Crystal & Space group & System & Theory & Smallest-magnitude principal value of the ¹⁷O hyperfine tensor [MHz] & ¹⁷O principal hyperfine coupling constant (middle by magnitude) [MHz] & Largest-magnitude principal value of the ¹⁷O hyperfine tensor [MHz] & Core correction A1c to the ¹⁷O Fermi-contact hyperfine coupling [MHz] \\
\hline
m-HfO2 & - & substitutional niobium on the hafnium site adjacent to substitutional aluminum on the hafnium site, charge -1, spin 1/2, about C1 symmetry, nucleus: O with 1 Al at 2.10 Å, 2 Hf at 2.15 to 2.35 Å and 1 Nb at 2.24 Å, 2.24 Å from the atom with the most spin & HSE & 2.30 & 4.28 & -5.97 & 0.76 \\
monoclinic ZrO2 & P21/c & substitutional scandium on the zirconium site adjacent to substitutional chlorine on the oxygen site, charge -1, spin 1/2, on the O site with 3 Zr at a mean 2.09 Å, about C1 symmetry, nucleus: O with 4 Zr at 2.11 to 2.30 Å, 2.11 Å from the atom with the most spin & HSE & 6.79 & 9.47 & -11.7 & 3.00 \\
sapphire (Al2O3) & - & missing oxygen atom adjacent to substitutional gallium on the aluminum site, charge -1, spin 1/2, about C1 symmetry, nucleus: O with 4 Al at 1.85 to 2.01 Å, 2.95 Å from the atom with the most spin & HSE & -33.9 & -34.0 & -45.6 & 2.30 \\